Calculated properties

With rVV10, we obtain for Br₂ClNbO (C2, monoclinic) (ε_[100] = -1.6%, uniaxial) a volume of 25 Å³/atom.

Calculations on cubic BaTiO3 (Pm-3m) with r²SCAN yield a mean electronic relative permittivity of 6.041, a long-wavelength refractive index (mean over directions) of 2.458 and a birefringence (extraordinary less ordinary index) of 0.000. Experimentally, BaTiO3 (Pm-3m) has a refractive index of 2.42 (cubic, paraelectric phase at the Curie point). Experimentally, BaTiO3 (P4mm) has an electronic permittivity of 5.8 (square of refractive index). Experimentally, BaTiO3 (tetragonal, P4mm) has a size of the birefringence of 0.055 (single crystal, at 589 nm, 298 K).